Computed values

formula  symmetry  system  functional  remark  result  lab value
BaAs2P  C2/m  -  r2SCAN meta-GGA  -  electron band mass 0.42 m_e  -
GaAuYHg  F-43m  -  HSE06 hybrid DFT  -  near-Fermi-level density of states (DOS, window half-width ≈ 0.2 eV) 0.327 states/eV per atom; isotropic shear modulus μ (Hill approximation) 16.80 GPa; aggregate Young's modulus Y (VRH) 47.17 GPa; stiffness matrix element C11 94.93 GPa; stiffness matrix element C12 75.42 GPa; stiffness matrix element C44 24.18 GPa  -
SnPd2Ca  R-3m  -  BEEF-vdW  -  lowest zone-center optical phonon frequency (negative if imaginary) 69.75 cm⁻¹  -
CoPt2  C2/m  -  WC  -  calculated band gap 0.00 eV  -
SnScMg2  P4/mmm  P = 2 GPa  DFT-LDA  without LO-TO splitting  highest Γ-point phonon frequency 292 cm⁻¹  -
Pt2Si  I4/mmm  +2% uniaxial strain along [001]  HSE06 hybrid DFT  -  calculated band gap 0.00 eV  -
GaTa2Ge  R3m  -  TM  -  volume 16.6 Å³ per atom  -
Ti2Ru  Cmcm  -  r2SCAN meta-GGA  -  theoretical density 7.173 g/cc; avg. NN distance rNN 2.599 angstrom; unit cell dimension a 3.092 angstrom; cell parameter along the b axis 13.29 angstrom; cell length c 4.434 angstrom; shortest Ru nearest-neighbor distance 2.579 angstrom  -
SrN3Cl  P21/m  -  PBEsol+D3(BJ)  -  volume 16.0 Å³ per atom  -
In3SbS2  Fmmm  -  HISS+SOC  -  calculated band gap 0.00 eV  -
Pd2YAs2  P-3m1  -  OFR2  -  near-Fermi-level density of states (DOS, window half-width ≈ 0.2 eV) 0.604 states/eV per atom  -
Li5HBr3F  Cm  -  r2SCAN meta-GGA  without LO-TO splitting  highest Γ-point phonon frequency 1015 cm⁻¹  -
GaAg2SrSi  C2  -  GGA-PBEsol  doubtful: it relaxed to a cell whose proportions differ from the given one's by over 8%  volume 20.7 Å³ per atom  -
ScZrRuIr  F-43m  -  PET-OMat-S (machine-learned potential)  -  lowest zone-center optical phonon frequency (negative if imaginary) 152.8 cm⁻¹  -
gamma-dimagnesium silicate  -  -1.2% biaxial strain parallel to (001)  GGA-PBEsol  -  εs 7.8  unstrained Mg2SiO4 (forsterite, Pnma): static permittivity = 6.3 (commercial microwave dielectric ceramic)
fluorite-type platinum dialuminide  -  -  HSE12s  -  near-Fermi-level density of states (DOS, window half-width ≈ 0.2 eV) 0.337 states/eV per atom; mean Fermi velocity ⟨vF⟩ 11.71 10⁵ m/s  -
Co2CaSiSb  I4mm  +1.2% biaxial strain parallel to (001)  optB88-vdW  -  near-Fermi-level density of states (DOS, window half-width ≈ 0.2 eV) 0.712 states/eV per atom  -
NiAs-type MgTe  P63/mmc  -  r²SCAN+D3(BJ)-ATM  -  lowest zone-center optical phonon frequency (negative if imaginary) 95.44 cm⁻¹; mean electronic dielectric constant ε∞ 7.595; polarization-averaged long-wavelength refractive index 2.756; ne − no 0.013  -
TiW3CN3  Pmm2  -  GGA-PBEsol  -  lowest zone-center optical phonon frequency (negative if imaginary) 114.2 cm⁻¹; total EPC strength λ 0.305; 300 K electron mean free path 9.396 nm  -
LaSeCl  Pnma  -  HISS+SOC  -  volume 25.2 Å³ per atom  -
Ca2SrBaO2Te2  P3m1  -  r²SCAN+D4  -  volume 29.3 Å³ per atom  -
GaCuCaSr  Amm2  -  HSE06 hybrid DFT  -  near-Fermi-level density of states (DOS, window half-width ≈ 0.2 eV) 0.631 states/eV per atom; mean Fermi velocity ⟨vF⟩ 4.965 10⁵ m/s  -
La2Cu2Sb2N  I4/mmm  -  r2SCAN meta-GGA  -  formation energy -0.63 eV atom⁻¹  -
γ-phosphorus(V) nitride  -  -  GLLB-SC  -  calculated band gap 4.96 eV  P3N5 (amorphous): optical gap = 5.1 eV (film, approximate value)